Calculated properties

Compound & Space group & System & Functional & Remark & Result \\
\hline
α-cristobalite SiO2(101) with 2.4 OSiMe3 and 2.4 OH per nm² & - & C atom (in C3H6O; bonded to O and 2 C, and to C of the surface) of reacted acetone (turned into C4H9O (with CH3 from the slab, on Si)), coverage 0.61 per nm² & r2SCAN on r2SCAN+rVV10 geometries & one of several forms of this termination; other products may be lower & Bader charge on C in the ground state 0.54 e; Q$_{Bader}$ of C (final state, incl. core-hole charge) -0.54 e; adsorbate's uptake of Bader electrons in response to core ionisation (overstates the charge transfer) 0.64 \\
clean Ge(100)-p(2×2) with buckled dimers & - & C atom (bonded to H, N and C; one of 2 alike) of intact adsorbed pyridine, coverage 0.78 × 10¹⁴ cm⁻² & r2SCAN on r2SCAN+rVV10 geometries & less sure, as electrons probably drifted into a level that the hole pulls down & Q$_{Bader}$ of C (final state, incl. core-hole charge) -0.75 e; adsorbate's uptake of Bader electrons in response to core ionisation (overstates the charge transfer) 0.57 \\
pristine ruthenium (0001) substrate & - & C atom (in C6H18N3Sn; bonded to 3 H and N; one of 6 alike) of reacted Sn(NMe2)4 (split into C6H18N3Sn (on Ru) and C2H6N (on Ru)), coverage 0.99 × 10¹⁴ cm⁻² & r2SCAN on r2SCAN+rVV10 geometries & other products may be lower & Bader charge on C in the ground state 0.30 e; Q$_{Bader}$ of C (final state, incl. core-hole charge) -0.80 e; adsorbate's uptake of Bader electrons in response to core ionisation (overstates the charge transfer) 0.60; range of initial-state C 1s core-level shifts among like atoms (max − min) 0.41 eV \\
amorphous InGaZnO$_4$ bearing 6.9 OH groups per square nanometer & - & C atom (in C6H15O3Si; bonded to 2 H, O and C; C-O 1.44 Å, C-C 1.52 Å) of the adsorbed product of the step O-H* + Si(OEt)4 → O-Si(OEt)3* + EtOH, coverage 0.86 × 10¹⁴ cm⁻² & r2SCAN on r2SCAN+rVV10 geometries & one small patch, and a learned potential made the glass; the surface is metastable, as it has a lower form; the product may have lower forms & Bader charge on C in the ground state 0.52 e; Q$_{Bader}$ of C (final state, incl. core-hole charge) -0.56 e; adsorbate's uptake of Bader electrons in response to core ionisation (overstates the charge transfer) 0.07 \\
Ni$_2$Al$_3$ & P$\bar{3}$m1 & C$_{i}$, energetically preferred site, C with 1 Ni and 4 Al neighbors & r2SCAN & - & Bader charge on C -2.35 e; C Bader volume 15.9 Å³ \\
Ni$_3$Si (trinickel silicide) & Pm$\bar{3}$m & V_Si–C complex, C coordinated by 4 Ni & r2SCAN & - & Bader charge on C -0.66 e; C Bader volume 9.2 Å³ \\
bare NiSi(010), in the setting Pnma, whose b is the shortest axis & - & C atom (bonded to 3 H and N; one of 4 alike) of intact adsorbed SiH2(NMe2)2, coverage 0.89 per nm² & r2SCAN on r2SCAN+rVV10 geometries & the thin slab distorts; the surface is metastable, as it has a lower form; the hole is probably overscreened in this small cell; a charge-transfer final state, so the main line may lie higher & Q$_{Bader}$ of C (final state, incl. core-hole charge) -0.79 e; adsorbate's uptake of Bader electrons in response to core ionisation (overstates the charge transfer) 0.55 \\
hydroxyl-terminated α-Al$_2$O$_3$(0001) at a bridging OH coverage of 15.3 nm⁻² & - & C atom (in C4H10Al; bonded to 2 H, C and Al; one of 2 alike) of the adsorbed product of the step O-H* + AlEt3 → O-AlEt2* + C2H6, coverage 0.73 × 10¹⁴ cm⁻² & r2SCAN on r2SCAN+rVV10 geometries & the product may have lower forms & Bader charge on C in the ground state -0.62 e; Q$_{Bader}$ of C (final state, incl. core-hole charge) -1.28 e; adsorbate's uptake of Bader electrons in response to core ionisation (overstates the charge transfer) 0.10; range of initial-state C 1s core-level shifts among like atoms (max − min) 0.07 eV \\
gaseous methylhydrazine (MeNHNH2) & - & C atom (bonded to 3 H and N), molecule in vacuo & r2SCAN on r2SCAN+rVV10 geometries & - & Bader charge on C in the ground state 0.37 e; Q$_{Bader}$ of C (final state, incl. core-hole charge) -0.75 e \\
bixbyite indium sesquioxide & Ia$\bar{3}$ & (C$_{O}$–N$_{O}$) defect complex, charge +3, atom: C with 1 N at 1.29 Å, 2 O at 1.33 to 1.36 Å and 1 In at 2.60 Å, part of the defect & r2SCAN & - & ground-state Bader charge of C 1.95 e \\
CoSi$_2$(111) without adsorbates, its outer trilayer consisting of one Co plane between two Si planes & - & C atom (bonded to 3 H and N; one of 6 alike) of intact adsorbed ZrCp(NMe2)3, coverage 0.91 × 10¹⁴ cm⁻² & r2SCAN on r2SCAN+rVV10 geometries & - & Bader charge on C in the ground state 0.31 e; Q$_{Bader}$ of C (final state, incl. core-hole charge) -0.82 e; adsorbate's uptake of Bader electrons in response to core ionisation (overstates the charge transfer) 0.54; range of initial-state C 1s core-level shifts among like atoms (max − min) 0.18 eV \\
Mo(110) surface with a 1/2 ML (2×1) oxygen overlayer in threefold sites & - & C atom (bonded to N and 2 C; one of 2 alike) of intact adsorbed benzotriazole, coverage 0.89 × 10¹⁴ cm⁻² & r2SCAN on r2SCAN+rVV10 geometries & - & Bader charge on C in the ground state 0.36 e; Q$_{Bader}$ of C (final state, incl. core-hole charge) -0.84 e; adsorbate's uptake of Bader electrons in response to core ionisation (overstates the charge transfer) 0.80; range of initial-state C 1s core-level shifts among like atoms (max − min) 0.22 eV \\
pristine iridium (111) substrate & - & C atom (in C10H8Ru; bonded to H, 2 C and Ru; C-C 1.42 to 1.43 Å, C-Ru 2.18 Å; one of 4 alike) of reacted RuCp2 (split into C10H8Ru (on Ir) and 2 × H (on Ir)), coverage 0.98 × 10¹⁴ cm⁻² & r2SCAN on r2SCAN+rVV10 geometries & other products may be lower; a charge-transfer final state, so the main line may lie higher & Q$_{Bader}$ of C (final state, incl. core-hole charge) -1.21 e; adsorbate's uptake of Bader electrons in response to core ionisation (overstates the charge transfer) 0.77 \\
bare Cu(111) & - & C atom (in C8H8O2Ru; bonded to H, 2 C and Ru; one of 4 alike) of reacted tricarbonyl(1,3-cyclohexadiene)ruthenium (split into C8H8O2Ru (on Cu) and CO (on Cu)), coverage 1.14 per nm² & r2SCAN on r2SCAN+rVV10 geometries & other products may be lower & Bader charge on C in the ground state -0.14 e; Q$_{Bader}$ of C (final state, incl. core-hole charge) -1.17 e; adsorbate's uptake of Bader electrons in response to core ionisation (overstates the charge transfer) 0.73; range of initial-state C 1s core-level shifts among like atoms (max − min) 0.29 eV \\
hydroxylated anatase TiO2(001), with 4.7 terminal OH per nm² & - & C atom (in C4H12N2Ti; bonded to 3 H and N; one of 4 alike) of the adsorbed product of the step O-H* + O-Ti(NMe2)3* → (O)2Ti(NMe2)2* + HNMe2 (earlier: Ti(NMe2)4 binds at O-H and loses NMe2 as HNMe2), coverage 0.78 per nm² & r2SCAN on r2SCAN+rVV10 geometries & the real surface's full reconstruction is left out; the product may have lower forms & Bader charge on C in the ground state 0.47 e; Q$_{Bader}$ of C (final state, incl. core-hole charge) -0.75 e; adsorbate's uptake of Bader electrons in response to core ionisation (overstates the charge transfer) 0.21; range of initial-state C 1s core-level shifts among like atoms (max − min) 0.20 eV \\
OsAl & Pm$\bar{3}$m & V_Os–C complex, 2 Al and 3 Os around the carbon atom & r2SCAN & - & Bader charge on C -1.48 e; C Bader volume 10.8 Å³ \\
OH-terminated m-HfO$_2$($\bar{1}$11) (terminal OH: 2.3 nm⁻², bridging OH: 2.3 nm⁻²) & - & C atom (in C2F3O2; bonded to 2 O and C) of reacted CF3COOH (split into C2F3O2 (on Hf) and H (on O)), coverage 0.76 × 10¹⁴ cm⁻² & r2SCAN on r2SCAN+rVV10 geometries & other products may be lower; less sure, as electrons probably drifted into a level that the hole pulls down & Q$_{Bader}$ of C (final state, incl. core-hole charge) 0.58 e; adsorbate's uptake of Bader electrons in response to core ionisation (overstates the charge transfer) 0.32 \\
bare RuAl(110) & - & C atom (in C2H6Si; bonded to 3 H and Si; one of 2 alike) of reacted SiHMe3 (split into C2H6Si (on Ru), H (on Ru) and CH3 (on Ru)), coverage 1.00 per nm² & r2SCAN on r2SCAN+rVV10 geometries & other products may be lower & Bader charge on C in the ground state -0.66 e; Q$_{Bader}$ of C (final state, incl. core-hole charge) -1.35 e; adsorbate's uptake of Bader electrons in response to core ionisation (overstates the charge transfer) 0.63 \\
bare Si(100), with buckled dimers (p(2×2)) & - & C atom (bonded to H, 2 C and Mg; one of 4 alike) of intact adsorbed MgCp2, coverage 0.85 per nm² & r2SCAN on r2SCAN+rVV10 geometries & partly dissociated, with a bond stretched by over 18%; less sure, as electrons probably drifted into a level that the hole pulls down & Q$_{Bader}$ of C (final state, incl. core-hole charge) -1.30 e; adsorbate's uptake of Bader electrons in response to core ionisation (overstates the charge transfer) 0.34 \\
H/Si$_{0.5}$Ge$_{0.5}$(100)-(2×1) with two H per dimer, one on each atom & - & C atom (in C2H5; bonded to 3 H and C) of reacted AlEt3 (split into C4H10Al (on Ge) and C2H5 (on Si)), coverage 0.82 × 10¹⁴ cm⁻² & r2SCAN on r2SCAN+rVV10 geometries & one random arrangement of the alloy; other products may be lower & Bader charge on C in the ground state -0.01 e; Q$_{Bader}$ of C (final state, incl. core-hole charge) -1.09 e; adsorbate's uptake of Bader electrons in response to core ionisation (overstates the charge transfer) 0.19 \\
bare W(110) & - & C atom (bonded to 2 H, O and C) of intact adsorbed BuOH, coverage 0.88 per nm² & r2SCAN on r2SCAN+rVV10 geometries & - & Bader charge on C in the ground state 0.43 e; Q$_{Bader}$ of C (final state, incl. core-hole charge) -0.64 e; adsorbate's uptake of Bader electrons in response to core ionisation (overstates the charge transfer) 0.46 \\
pristine TiN(100) & - & C atom (bonded to 3 H and C; one of 3 alike) of intact adsorbed AlEt3, coverage 0.86 × 10¹⁴ cm⁻² & r2SCAN on r2SCAN+rVV10 geometries & - & Bader charge on C in the ground state -0.04 e; range of initial-state C 1s core-level shifts among like atoms (max − min) 0.27 eV \\
β-Si3N4(0001) with 6.0 NH2 and 6.0 NH per nm² & - & C atom (in C9H17N2Zr; bonded to H, 2 C and Zr; one of 5 alike) of the adsorbed product of the step N-H* + ZrCp(NMe2)3 → N-Zr(C5H5)(NMe2)2* + HNMe2, coverage 0.67 per nm² & r2SCAN on r2SCAN+rVV10 geometries & the product may have lower forms & Bader charge on C in the ground state -0.15 e; Q$_{Bader}$ of C (final state, incl. core-hole charge) -1.27 e; adsorbate's uptake of Bader electrons in response to core ionisation (overstates the charge transfer) 0.13; range of initial-state C 1s core-level shifts among like atoms (max − min) 0.14 eV \\
pristine rhodium (111) substrate & - & C atom (bonded to H and 2 C, and to Rh of the surface; one of 4 alike) of intact adsorbed benzotriazole, coverage 1.01 × 10¹⁴ cm⁻² & r2SCAN on r2SCAN+rVV10 geometries & - & Bader charge on C in the ground state -0.02 e; Q$_{Bader}$ of C (final state, incl. core-hole charge) -1.11 e; adsorbate's uptake of Bader electrons in response to core ionisation (overstates the charge transfer) 0.89; range of initial-state C 1s core-level shifts among like atoms (max − min) 0.16 eV \\
hydroxylated wurtzite ZnO(0001) (5.6 bridging OH/nm²) & - & C atom (bonded to H and 2 C; one of 5 alike) of intact adsorbed aniline, coverage 0.92 × 10¹⁴ cm⁻² & r2SCAN on r2SCAN+rVV10 geometries & the slab has an unscreened polarization field; a bond of the surface opens & Bader charge on C in the ground state -0.06 e; Q$_{Bader}$ of C (final state, incl. core-hole charge) -1.27 e; adsorbate's uptake of Bader electrons in response to core ionisation (overstates the charge transfer) 0.19; range of initial-state C 1s core-level shifts among like atoms (max − min) 0.37 eV \\
gaseous isopropylamine (iPrNH2) & - & C atom (bonded to 3 H and C; one of 2 alike), molecule in vacuo & r2SCAN on r2SCAN+rVV10 geometries & - & Bader charge on C in the ground state -0.02 e; Q$_{Bader}$ of C (final state, incl. core-hole charge) -1.10 e \\
4H-silicon carbide & - & (P$_{C}$–C$_{i}$) defect complex, 4H polytype, charge -1, on the C site with 4 Si at 1.88 to 1.90 Å, atom: C with 1 C at 1.47 Å and 3 Si at 1.70 to 1.93 Å, part of the defect & r2SCAN & - & ground-state Bader charge of C -1.88 e \\
AlP (aluminium phosphide) & F$\bar{4}$3m & P-site C at the (111) ISF, in the q = -1 charge state & r2SCAN (VASP) & - & Q$_{Bader}$(C), site nearest the fault plane -2.8 e; closest carbon–aluminum contact at the position nearest the plane of the fault 2.006 Å; off-center displacement of C at the site closest to the fault plane 0.00 Å; Bader charge of C far from the fault -2.8 e; d$_{min}$(C–Al) far from the fault 2.005 Å; off-center displacement of C far from the fault 0.00 Å \\
pristine GaAs(110) & - & C atom (in C2H5; bonded to 2 H and C, and to Ga of the surface) of reacted ZnEt2 (split into C2H5Zn (on As) and C2H5 (on Ga)), coverage 0.74 × 10¹⁴ cm⁻² & r2SCAN on r2SCAN+rVV10 geometries & other products may be lower & Bader charge on C in the ground state -0.36 e; Q$_{Bader}$ of C (final state, incl. core-hole charge) -1.17 e; adsorbate's uptake of Bader electrons in response to core ionisation (overstates the charge transfer) 0.41 \\